Crystal; Case; Method; Remark; Result
bare Nb(110); etch step CF4(g) → CF (on 3 Nb) + 3 F (each on 3 Nb) (CF4 breaking its C-F bond), 1.23 nm² cell; transition-state theory on r²SCAN+rVV10; not checked against measurements; "log10 of the rate of crossing the barrier in s⁻¹ (from the gas at 1 Torr, per free site, 25 °C) -8.5; log10 of the rate of crossing the barrier in s⁻¹ (from the gas at 1 Torr, per free site, 250 °C) -3.3; log10 of the rate of crossing the barrier in s⁻¹ (from the gas at 1 Torr, per free site, 600 °C) -0.3; log10 of the rate constant of crossing the barrier in s⁻¹ (from the adsorbed state, 25 °C) -1.2; log10 of the rate constant of crossing the barrier in s⁻¹ (from the adsorbed state, 250 °C) 4.8"
clean Ge(001)-(2×1); reaction Si3H8(g) → Si3H7* + H* (dissociative adsorption) at neighbouring atoms of two dimers in one row (bare Ge and bare Ge), 2.56 nm² surface cell; transition-state theory on HSE06-D3(BJ)//r²SCAN+rVV10; r2SCAN+rVV10 missed its lab check on barriers; "log10 of the rate of crossing the barrier in s⁻¹ (from the gas at 1 Torr, per free site, 300 °C) 3.0; log10 of the rate of crossing the barrier in s⁻¹ (from the gas at 1 Torr, per free site, 400 °C) 2.5; log10 of the rate of crossing the barrier in s⁻¹ (from the gas at 1 Torr, per free site, 500 °C) 2.2; log10 of the rate constant of crossing the barrier in s⁻¹ (from the adsorbed state, 300 °C) 7.1; log10 of the rate constant of crossing the barrier in s⁻¹ (from the adsorbed state, 400 °C) 7.9; log10 of the rate constant of crossing the barrier in s⁻¹ (from the adsorbed state, 500 °C) 8.6"
otherwise H-covered Si(001)-2×1 with rebonded SB steps; reaction BCl3(g) → BCl2* + Cl* (dissociative adsorption) at the two atoms of the upper terrace's last dimer (bare Si and bare Si), 4.73 nm² cell; transition-state theory on HSE06-D3(BJ)//r²SCAN+rVV10; "r2SCAN+rVV10 missed its lab check on barriers; a bare dimer is flat rather than buckled in some state; a barrierless path may exist"; "log10 of the rate of crossing the barrier in s⁻¹ (from the gas at 1 Torr, per free site, 600 °C) 4.3; log10 of the rate of crossing the barrier in s⁻¹ (from the gas at 1 Torr, per free site, 800 °C) 4.1; log10 of the rate of crossing the barrier in s⁻¹ (from the gas at 1 Torr, per free site, 1000 °C) 3.9"
OH-terminated α-cristobalite SiO2(101), 4.9 single SiOH/nm²; "reaction O-Fe(iPr-amd)* + H2 → O-FeH* + HiPr-amd (co-reactant's ligand exchange; following O-H* + Fe(iPr-amd)2 → O-Fe(iPr-amd)* + HiPr-amd; the grafted Fe is bonded to one O and one OH of the surface; iPr-amd = N,N'-diisopropylacetamidinato), 1.63 nm² surface cell"; transition-state theory on rev-vdW-DF2//r²SCAN+rVV10; "r2SCAN+rVV10 missed its lab check on barriers; a lower path may exist; the products lie above the transition state"; "log10 of the rate of crossing the barrier in s⁻¹ (from the gas at 1 Torr, per free site, 100 °C) -4.5; log10 of the rate of crossing the barrier in s⁻¹ (from the gas at 1 Torr, per free site, 200 °C) -2.7; log10 of the rate of crossing the barrier in s⁻¹ (from the gas at 1 Torr, per free site, 300 °C) -1.6; log10 of the rate of crossing the barrier in s⁻¹ (from the gas at 1 Torr, per free site, 400 °C) -0.8"
bare Re(0001); reaction NH3 → NH2* + H* (dissociative adsorption), 1.05 nm² cell; transition-state theory on rev-vdW-DF2//r²SCAN+rVV10; r2SCAN+rVV10 missed its lab check on barriers; "log10 of the rate of crossing the barrier in s⁻¹ (from the gas at 1 Torr, per free site, 300 °C) 2.7; log10 of the rate of crossing the barrier in s⁻¹ (from the gas at 1 Torr, per free site, 400 °C) 2.7; log10 of the rate constant of crossing the barrier in s⁻¹ (from the adsorbed state, 100 °C) -0.5; log10 of the rate constant of crossing the barrier in s⁻¹ (from the adsorbed state, 200 °C) 2.3; log10 of the rate constant of crossing the barrier in s⁻¹ (from the adsorbed state, 300 °C) 4.1; log10 of the rate constant of crossing the barrier in s⁻¹ (from the adsorbed state, 400 °C) 5.4"
H-covered Ge(001)-2×1; "reaction Ga(CH3)3(g) + H* → Ga(CH3)2* + CH4(g) (exchange with a surface group; the two bonds swap partners) at a surface Sn atom next to Ge, 2.56 nm² cell"; transition-state theory on RPBE//r²SCAN+rVV10; not checked against measurements; "log10 of the rate of crossing the barrier in s⁻¹ (from the gas at 1 Torr, per free site, 300 °C) -9.7; log10 of the rate of crossing the barrier in s⁻¹ (from the gas at 1 Torr, per free site, 400 °C) -8.2; log10 of the rate of crossing the barrier in s⁻¹ (from the gas at 1 Torr, per free site, 500 °C) -7.1"
OH-terminated β-Ga2O3(010) with 5.8 terminal OH/nm² plus 5.8 bridging OH/nm²; "reaction O-SnMe3* + H2O → O-SnMe2(OH)* + CH4 (co-reactant's ligand exchange; following O-H* + SnMe4 → O-SnMe3* + CH4; the grafted Sn is bonded to one O of the surface), 1.37 nm² surface cell"; transition-state theory on r²SCAN+rVV10; this method missed its lab check on barriers; "log10 of the rate of crossing the barrier in s⁻¹ (from the gas at 1 Torr, per free site, 200 °C) -2.7; log10 of the rate of crossing the barrier in s⁻¹ (from the gas at 1 Torr, per free site, 300 °C) -2.1; log10 of the rate of crossing the barrier in s⁻¹ (from the gas at 1 Torr, per free site, 400 °C) -1.6; log10 of the rate constant of crossing the barrier in s⁻¹ (from the adsorbed state, 100 °C) -4.5; log10 of the rate constant of crossing the barrier in s⁻¹ (from the adsorbed state, 200 °C) -1.0; log10 of the rate constant of crossing the barrier in s⁻¹ (from the adsorbed state, 300 °C) 1.3"
H-covered Si(001)-2×1; reaction CH3(g) + H* → CH4(g) (abstraction by a radical) at a surface Ge atom next to Si, 2.36 nm² cell; transition-state theory on HSE06-D3(BJ)//r²SCAN+rVV10 with a CCSD(T) cluster correction; r2SCAN+rVV10 missed its lab check on barriers; "log10 of the rate of crossing the barrier in s⁻¹ (from the gas at 1 Torr, per free site, 400 °C) 4.0; log10 of the rate of crossing the barrier in s⁻¹ (from the gas at 1 Torr, per free site, 600 °C) 4.2; log10 of the rate of crossing the barrier in s⁻¹ (from the gas at 1 Torr, per free site, 800 °C) 4.3; log10 of the rate of crossing the barrier in s⁻¹ (from the gas at 1 Torr, per free site, 1000 °C) 4.4"
β-Si3N4(0001) with 6.0 F and 6.0 NH per nm²; ligand transfer F* + HBr → Br* + HF, which hands Br to a top Si atom (originally bonded to 3 N and 1 F), 1.50 nm² cell; transition-state theory on rev-vdW-DF2//r²SCAN+rVV10; r2SCAN+rVV10 missed its lab check on barriers; "log10 of the rate of crossing the barrier in s⁻¹ (from the gas at 1 Torr, per free site, 150 °C) -19.5; log10 of the rate of crossing the barrier in s⁻¹ (from the gas at 1 Torr, per free site, 250 °C) -15.3; log10 of the rate of crossing the barrier in s⁻¹ (from the gas at 1 Torr, per free site, 350 °C) -12.5; log10 of the rate constant of crossing the barrier in s⁻¹ (from the adsorbed state, 150 °C) -12.4; log10 of the rate constant of crossing the barrier in s⁻¹ (from the adsorbed state, 250 °C) -7.8; log10 of the rate constant of crossing the barrier in s⁻¹ (from the adsorbed state, 350 °C) -4.8"
amorphous Si2N2O surface with 1.7 NH2/nm², 3.4 OH/nm² and 3.4 NH/nm²; etch step (*NH)2(*O)Si(OH) + HCl(g) → (*NH)2(*O)SiCl + H2O(g) (HCl replacing OH), at the Si atom initially bonded to two O (1.62, 1.66 Å) and two N (1.70, 1.73 Å), 1.62 Å bond cleaved, 1.18 nm² surface cell; transition-state theory on rev-vdW-DF2//r²SCAN+rVV10; "r2SCAN+rVV10 missed its lab check on barriers; its edge-sharing tetrahedra may be unusually reactive; one patch of a glass that a learned potential made; one site of one small amorphous model; the surface is metastable, as it has a lower form"; "log10 of the rate of crossing the barrier in s⁻¹ (from the gas at 1 Torr, per free site, 250 °C) -6.1; log10 of the rate of crossing the barrier in s⁻¹ (from the gas at 1 Torr, per free site, 600 °C) -2.5"
clean InSb(110); "reaction Zn(CH3)2(g) → ZnCH3* + CH3* (dissociative adsorption; ZnCH3 goes to the Sb atom and CH3 to the In atom) at two bonded surface atoms (bare In and bare Sb), 1.80 nm² cell"; transition-state theory on rev-vdW-DF2//r²SCAN+rVV10; "r2SCAN+rVV10 missed its lab check on barriers; a lower path may exist"; "log10 of the rate of crossing the barrier in s⁻¹ (from the gas at 1 Torr, per free site, 300 °C) 0.3; log10 of the rate of crossing the barrier in s⁻¹ (from the gas at 1 Torr, per free site, 400 °C) 0.6; log10 of the rate of crossing the barrier in s⁻¹ (from the gas at 1 Torr, per free site, 500 °C) 0.8; log10 of the rate constant of crossing the barrier in s⁻¹ (from the adsorbed state, 300 °C) 7.2; log10 of the rate constant of crossing the barrier in s⁻¹ (from the adsorbed state, 400 °C) 8.0; log10 of the rate constant of crossing the barrier in s⁻¹ (from the adsorbed state, 500 °C) 8.6"
unpassivated 4H-SiC(11-20); etch step CHF3(g) → CF2 (on 1 C and 1 Si) + F (on 1 Si) + H (on 1 C) (CHF3 breaking its C-F bond), 1.07 nm² surface cell; transition-state theory on ωB97M-V//r²SCAN+rVV10; "not checked against measurements; other bonds change too"; "log10 of the rate of crossing the barrier in s⁻¹ (from the gas at 1 Torr, per free site, 250 °C) 4.0; log10 of the rate of crossing the barrier in s⁻¹ (from the gas at 1 Torr, per free site, 600 °C) 3.4; log10 of the rate constant of crossing the barrier in s⁻¹ (from the adsorbed state, 25 °C) 8.7; log10 of the rate constant of crossing the barrier in s⁻¹ (from the adsorbed state, 250 °C) 10.3; log10 of the rate constant of crossing the barrier in s⁻¹ (from the adsorbed state, 600 °C) 11.2"